When an ordered monolayer of the alkene C8H3F5 (Si-H* + R-CH=CH2 → Si-CH2CH2R*, R = pentafluorophenyl) on H–Si(111) (one H on each surface Si) (3.91 molecules/nm², 2 per cell) is calculated with r2SCAN+rVV10 on rev-vdW-DF2 geometries (remark: not checked against measurements), the monolayer formation energy per molecule from the uncoated substrate and the vapor (negative values favorable) is -1.96 eV.
We ran rev-vdW-DF2 on an ordered monolayer of the thiol C11H25NS (R-SH → RS* + ½ H2, R = 11-aminoundecyl) on bare Al(111) surface (4.15 molecules/nm², 2 per cell) (remark: not checked against measurements; a thicker slab binds a little more weakly) and found that its monolayer formation energy per molecule from the uncoated substrate and the vapor (negative values favorable) is -2.15 eV and its areal reaction energy ΔE/A (uncoated surface and gas as reference, ΔE < 0 favorable) is -8.9 eV/nm².
When an ordered monolayer of the thiol C10H5F17S (R-SH → RS* + ½ H2, R = 1H,1H,2H,2H-perfluorodecyl) on bare Pt(111) surface (2.5 molecules/nm², 1 per cell) is calculated with rev-vdW-DF2 (remark: not checked against measurements), the monolayer formation energy per molecule from the uncoated substrate and the vapor (negative values favorable) is -2.34 eV, the areal reaction energy ΔE/A (uncoated surface and gas as reference, ΔE < 0 favorable) is -5.8 eV/nm² and the bare-substrate work function is 5.99 eV.
When an ordered monolayer of the phosphonic acid C11H25O4P (R-PO(OH)2 → RPO3H* + ½ H2, R = 11-hydroxyundecyl) on bare Rh(111) surface (4.6 molecules/nm², 2 per cell) is calculated with optB88-vdW on rev-vdW-DF2 geometries (remark: not checked against measurements), the monolayer formation energy per molecule from the uncoated substrate and the vapor (negative values favorable) is -2.94 eV.
We ran r2SCAN+rVV10 on rev-vdW-DF2 geometries on an ordered monolayer of the phosphonic acid C6H7O3P (R-PO(OH)2 → RPO3H* + ½ H2, R = phenyl) on bare Pd(111) surface (4.36 molecules/nm², 2 per cell) (remark: not checked against measurements; r2SCAN+rVV10's magnetism here may be an artefact; without spin, though the layer may be magnetic) and found that its monolayer formation energy per molecule from the uncoated substrate and the vapor (negative values favorable) is -1.53 eV.
When an ordered monolayer of the thiol C11H22S (R-SH → RS* + H*, R = undec-10-enyl, H* on a surface anion) on clean GaN(10-10) surface (4.06 molecules/nm², 2 per cell) is calculated with BEEF-vdW on rev-vdW-DF2 geometries (remark: not checked against measurements), the monolayer formation energy per molecule from the uncoated substrate and the vapor (negative values favorable) is -3.08 eV.
We ran r2SCAN+rVV10 on rev-vdW-DF2 geometries on an ordered monolayer of the carboxylic acid C13H26O2 (R-COOH → RCOO* + H*, R = dodecyl, H* on a surface anion) on clean MgO(100) surface (3.25 molecules/nm², 2 per cell) (remark: not checked against measurements) and found that its monolayer formation energy per molecule from the uncoated substrate and the vapor (negative values favorable) is -2.50 eV.
When an ordered monolayer of the silanetriol C11H27NO3Si (O-H* + R-Si(OH)3 → O-Si(OH)2R* + H2O, R = 11-aminoundecyl) on (0001) face of beta-Si3N4 covered with 6.0 OH and 6.0 NH per nm² (2 molecules/nm², 1 per cell) is calculated with optB88-vdW on rev-vdW-DF2 geometries (remark: not checked against measurements; the silanes aren't cross-linked; the uncoated surface has a lower, rebuilt form), the monolayer formation energy per molecule from the uncoated substrate and the vapor (negative values favorable) is -2.05 eV.
When an ordered monolayer of C6H6O (R-OH → RO* + H*, R = phenyl, H* on a surface anion) on bare α-Al2O3(1-102) (4.11 molecules per nm², 2 per cell) is calculated with optB88-vdW on rev-vdW-DF2 geometries (remark: not checked against measurements), the monolayer formation energy per molecule from the uncoated substrate and the vapor (negative values favorable) is -2.31 eV.
When an ordered monolayer of the amine C4H11N (R-NH2 → RNH2*, R = butyl) on bare (001) surface of the monoclinic polymorph of ZrO2 (3.73 molecules/nm², 1 per cell) is calculated with r2SCAN+rVV10 on rev-vdW-DF2 geometries (remark: not checked against measurements; the surface may rebuild to a lower form), the monolayer formation energy per molecule from the uncoated substrate and the vapor (negative values favorable) is -1.83 eV.
When an ordered monolayer of C6H6O (R-OH → RO* + ½ H2, R = phenyl) on bare Ir(111) surface (4.49 molecules/nm², 2 per cell) is calculated with BEEF-vdW on rev-vdW-DF2 geometries (remark: not checked against measurements; a thicker slab probably binds a little more strongly), the monolayer formation energy per molecule from the uncoated substrate and the vapor (negative values favorable) is 0.19 eV.
When an ordered monolayer of the phosphonic acid C10H6F17O3P (R-PO(OH)2 → RPO3* + H2, R = 1H,1H,2H,2H-perfluorodecyl) on bare Au(111) surface (3.43 molecules/nm², 1 per cell) is calculated with optB88-vdW on rev-vdW-DF2 geometries (remark: not checked against measurements; without the herringbone reconstruction), the monolayer formation energy per molecule from the uncoated substrate and the vapor (negative values favorable) is -0.03 eV.
We ran rev-vdW-DF2 on an ordered monolayer of the aminosilane C10H16F9NSi (O-H* + R-SiMe2(NMe2) → O-SiMe2R* + HNMe2, R = 1H,1H,2H,2H-perfluorohexyl) on α-quartz SiO2(0001) with a surface concentration of geminal silanols of 9.7 × 10¹⁴ cm⁻² (3.25 molecules/nm², 2 per cell) (remark: not checked against measurements) and found that its monolayer formation energy per molecule from the uncoated substrate and the vapor (negative values favorable) is -0.25 eV and its areal reaction energy ΔE/A (uncoated surface and gas as reference, ΔE < 0 favorable) is -0.8 eV/nm².
When an ordered monolayer of the thiol C12H23F3S (R-SH → RS* + ½ H2, R = 12,12,12-trifluorododecyl) on bare Ag(111) (3.97 molecules per nm², 2 per cell) is calculated with optB88-vdW on rev-vdW-DF2 geometries (remark: not checked against measurements; without the metal adatoms that real thiolates bind), the monolayer formation energy per molecule from the uncoated substrate and the vapor (negative values favorable) is -2.12 eV.
We ran BEEF-vdW on rev-vdW-DF2 geometries on an ordered monolayer of the thiol C12H26S (R-SH → RS* + ½ H2, R = dodecyl) on clean ZrN(100) surface (3.18 molecules/nm², 1 per cell) (remark: not checked against measurements) and found that its monolayer formation energy per molecule from the uncoated substrate and the vapor (negative values favorable) is -2.34 eV and its bare-substrate work function is 2.71 eV.
We ran rev-vdW-DF2 on an ordered monolayer of the amine C4H11N (R-NH2 → RNH2*, R = butyl) on bare Re(0001) surface (5.08 molecules/nm², 1 per cell) (remark: not checked against measurements) and found that its monolayer formation energy per molecule from the uncoated substrate and the vapor (negative values favorable) is -1.20 eV, its areal reaction energy ΔE/A (uncoated surface and gas as reference, ΔE < 0 favorable) is -6.1 eV/nm² and its bare-substrate work function is 5.26 eV.
When an ordered monolayer of the amine C12H27N (R-NH2 → RNH2*, R = dodecyl) on bare Nb(110) surface (4.34 molecules/nm², 1 per cell) is calculated with BEEF-vdW on rev-vdW-DF2 geometries (remark: not checked against measurements), the monolayer formation energy per molecule from the uncoated substrate and the vapor (negative values favorable) is -1.51 eV and the bare-substrate work function is 4.68 eV.
We ran BEEF-vdW on rev-vdW-DF2 geometries on an ordered monolayer of the phosphonic acid C8H19O3P (R-PO(OH)2 → RPO3H* + H*, R = octyl, H* on a surface anion) on bare rutile SnO2(110) (2.33 molecules per nm², 1 per cell) (remark: not checked against measurements; sensitive to the slab's thickness; protons moved, so the layer isn't quite the equation's product) and found that its monolayer formation energy per molecule from the uncoated substrate and the vapor (negative values favorable) is -3.57 eV.
When an ordered monolayer of the thiol C6H6S (R-SH → RS* + H*, R = phenyl, H* on a surface anion) on clean rutile TiO2(110) (5.23 molecules/nm², 2 per cell) is calculated with optB88-vdW on rev-vdW-DF2 geometries (remark: not checked against measurements; sensitive to the slab's thickness; not every molecule is bonded to the surface; protons moved, so the layer isn't quite the equation's product), the monolayer formation energy per molecule from the uncoated substrate and the vapor (negative values favorable) is -1.07 eV.
We ran optB88-vdW on rev-vdW-DF2 geometries on an ordered monolayer of the phosphonic acid C2H7O3P (R-PO(OH)2 → RPO3H* + ½ H2, R = ethyl) on bare Ta(110) surface (3.72 molecules/nm², 2 per cell) (remark: not checked against measurements) and found that its monolayer formation energy per molecule from the uncoated substrate and the vapor (negative values favorable) is -3.28 eV.
We ran rev-vdW-DF2 on an ordered monolayer of the amine C18H39N (R-NH2 → RNH2*, R = octadecyl) on bare Ni(111) (3.85 molecules per nm², 1 per cell) (remark: not checked against measurements) and found that its monolayer formation energy per molecule from the uncoated substrate and the vapor (negative values favorable) is -2.25 eV, its areal reaction energy ΔE/A (uncoated surface and gas as reference, ΔE < 0 favorable) is -8.7 eV/nm² and its bare-substrate work function is 5.38 eV.
We ran rev-vdW-DF2 on an ordered monolayer of the thiol C12H26S (R-SH → RS* + ½ H2, R = dodecyl) on bare WC(0001), ending in W (4.55 molecules per nm², 1 per cell) (remark: not checked against measurements) and found that its monolayer formation energy per molecule from the uncoated substrate and the vapor (negative values favorable) is -3.46 eV, its areal reaction energy ΔE/A (uncoated surface and gas as reference, ΔE < 0 favorable) is -15.7 eV/nm² and its bare-substrate work function is 5.12 eV.
We ran BEEF-vdW on rev-vdW-DF2 geometries on an ordered monolayer of the carboxylic acid C13H26O2 (R-COOH → RCOO* + ½ H2, R = dodecyl) on clean NiAl(110) surface (4.33 molecules/nm², 1 per cell) (remark: not checked against measurements) and found that its monolayer formation energy per molecule from the uncoated substrate and the vapor (negative values favorable) is -2.20 eV and its bare-substrate work function is 4.93 eV.
When an ordered monolayer of the amine C6H7N (R-NH2 → RNH2*, R = phenyl) on bare W(110) surface (3.54 molecules/nm², 1 per cell) is calculated with r2SCAN+rVV10 on rev-vdW-DF2 geometries (remark: not checked against measurements; a ring has leant over, and binds through its carbons), the monolayer formation energy per molecule from the uncoated substrate and the vapor (negative values favorable) is -1.83 eV.
We ran BEEF-vdW on rev-vdW-DF2 geometries on an ordered monolayer of the carboxylic acid C12H25NO2 (R-COOH → RCOO* + H*, R = 11-aminoundecyl, H* on a surface anion) on clean Cu2O(111) surface (4.84 molecules/nm², 3 per cell) (remark: not checked against measurements; a non-stoichiometric surface may be more stable; not every molecule is bonded to the surface; protons moved, so the layer isn't quite the equation's product; includes a rearrangement of the surface) and found that its monolayer formation energy per molecule from the uncoated substrate and the vapor (negative values favorable) is -1.82 eV.
We ran r2SCAN+rVV10 on rev-vdW-DF2 geometries on an ordered monolayer of the amine C18H39N (R-NH2 → RNH2*, R = octadecyl) on bare Cu(110) (3.72 molecules per nm², 1 per cell) (remark: not checked against measurements; a thicker slab binds a little more weakly) and found that its monolayer formation energy per molecule from the uncoated substrate and the vapor (negative values favorable) is -2.39 eV.
When an ordered monolayer of the amine C10H6F17N (R-NH2 → RNH2*, R = 1H,1H,2H,2H-perfluorodecyl) on bare hexagonal La2O3(0001) (3.74 molecules per nm², 2 per cell) is calculated with rev-vdW-DF2 (remark: not checked against measurements), the monolayer formation energy per molecule from the uncoated substrate and the vapor (negative values favorable) is -1.33 eV and the areal reaction energy ΔE/A (uncoated surface and gas as reference, ΔE < 0 favorable) is -5.0 eV/nm².
We ran BEEF-vdW on rev-vdW-DF2 geometries on an ordered monolayer of the alkyne C14H26 (Ge-H* + R-C≡CH → Ge-CH=CHR*, R = dodecyl) on Ge(111), with one H on each top Ge atom (3.61 molecules per nm², 1 per cell) (remark: not checked against measurements) and found that its monolayer formation energy per molecule from the uncoated substrate and the vapor (negative values favorable) is -2.47 eV.
We ran BEEF-vdW on rev-vdW-DF2 geometries on an ordered monolayer of the phosphonic acid C7H9O3P (R-PO(OH)2 → RPO3H* + H*, R = benzyl, H* on a surface anion) on bare (001) surface of the monoclinic polymorph of HfO2 (2.53 molecules/nm², 2 per cell) (remark: not checked against measurements; the surface may rebuild to a lower form; protons moved, so the layer isn't quite the equation's product; includes a rearrangement of the surface) and found that its monolayer formation energy per molecule from the uncoated substrate and the vapor (negative values favorable) is -3.21 eV.
We ran BEEF-vdW on rev-vdW-DF2 geometries on an ordered monolayer of the thiol C18H38S (R-SH → RS* + ½ H2, R = octadecyl) on bare Co(0001) (3.81 molecules per nm², 1 per cell) (remark: not checked against measurements) and found that its monolayer formation energy per molecule from the uncoated substrate and the vapor (negative values favorable) is -2.31 eV and its bare-substrate work function is 5.13 eV.
When an ordered monolayer of the thiol C6HF5S (R-SH → RS* + ½ H2, R = pentafluorophenyl) on clean RuAl(110) surface (3.19 molecules/nm², 2 per cell) is calculated with optB88-vdW on rev-vdW-DF2 geometries (remark: not checked against measurements; r2SCAN+rVV10's magnetism here may be an artefact), the monolayer formation energy per molecule from the uncoated substrate and the vapor (negative values favorable) is -2.34 eV.
We ran optB88-vdW on rev-vdW-DF2 geometries on an ordered monolayer of the phosphonic acid C10H6F17O3P (R-PO(OH)2 → RPO3H* + H*, R = 1H,1H,2H,2H-perfluorodecyl, H* on a surface anion) on clean AlN(10-10) surface (3.24 molecules/nm², 1 per cell) (remark: not checked against measurements; protons moved, so the layer isn't quite the equation's product) and found that its monolayer formation energy per molecule from the uncoated substrate and the vapor (negative values favorable) is -7.95 eV.